According to r²SCAN, with independent particles, Fe2NiB (Pnma) has a film extinction coefficient at 365 nm of 2.68 and a film refractive index at 365 nm of 2.23.

At the r²SCAN level, CrCo2 (Cmcm, No. 63) shows a largest atomic magnetic moment of 1.95 μ_B, a spontaneous magnetization of 0.00 T and a magnitude of the spin polarization at the Fermi level of 0.00 %.

At the r²SCAN level, the (100) surface plane of sulvanite Cu3NbTe4 (P-43m, No. 215) (remark: may be polar) shows a surface energy γ of 0.53 J/m².

According to r²SCAN, Li2SrZn2Ge2 (R-3m, No. 166) has a shear modulus of elasticity of 41 GPa and a Young's modulus (Y) of 94 GPa.

At the r²SCAN+rVV10 level, CuMg2GaS4 (Pmn21, No. 31) shows a volume per atom of 20.4 Å³/atom.

At the r²SCAN level, the (111) surface plane of Sr2Au3As (Fmmm, No. 69) shows a surface energy γ of 0.58 J/m².

According to r²SCAN, Fe7Ge3 (C2/m, No. 12) has a bulk modulus of 142 GPa.

According to linear response in r²SCAN, hcp Mg (P63/mmc, No. 194) (spin-orbit: if heavy) has an electron-phonon coupling strength from r²SCAN with any correction for spin-orbit interaction of 0.23.

At the r²SCAN+rVV10 level, CdClF (R-3m, No. 166) shows a theoretical smallest direct bandgap minus fundamental bandgap of an isolated layer of 0.00 eV, an IP of the freestanding monolayer of 8.51 eV, a ΔE_vac across an isolated layer of 0.00 eV, a theoretical band gap increase from bulk to freestanding monolayer of 0.29 eV and a total magnetic moment per area of an isolated single layer of 0 μB per nm².

At the r²SCAN level, Co3(BO3)2 (Pnnm) shows a bulk modulus of 156 GPa.

At the r²SCAN+rVV10 level, TaNiGe (Pnma, No. 62) shows a bulk modulus of 224 GPa.

At the r²SCAN level, AlGeO3 (P-31m, No. 162) shows a bulk modulus of 146 GPa.